| compound | space group | functional | result |
|---|---|---|---|
| Cd3Cl12MgRb4 | Im-3m, cubic | r2SCAN+rVV10 | shortest Mg–Cl distance 2.50 Å; shortest Cd–Cl distance 2.56 Å; shortest Rb–Cl distance 3.63 Å |
| Am2Ba4In2O11 | Amm2, orthorhombic | r²SCAN | shortest In–O distance 2.06 Å; shortest Am–O distance 2.17 Å; shortest Ba–O distance 2.71 Å |
| CuLuRbSe3 | Cmcm, orthorhombic | r2SCAN+rVV10 | shortest Cu–Se distance 2.40 Å; shortest Lu–Se distance 2.77 Å; shortest Rb–Se distance 3.41 Å |
| Mo2O8RbTb | P-3m1, trigonal | r²SCAN | shortest Mo–O distance 1.72 Å; shortest Tb–O distance 2.26 Å; shortest Rb–O distance 3.03 Å |
| Hg3UCl6 | C2/c | r2SCAN+rVV10 | shortest U–Cl distance 2.53 Å; minimum Hg–Hg interatomic distance 2.68 Å |
| La2Au4InAl3 | P-4m2 | r²SCAN | shortest Au–Al distance 2.51 Å; shortest Au–In distance 2.72 Å; shortest La–Au distance 3.40 Å |
| Cl7Cs4U | C2/m, monoclinic | r2SCAN+U | shortest U–Cl distance 2.73 Å; shortest Cs–Cl distance 3.37 Å |
| K2CdPu3O12 | P2/c | r²SCAN | shortest Pu–O distance 1.76 Å; shortest Cd–O distance 2.29 Å; shortest K–O distance 2.60 Å |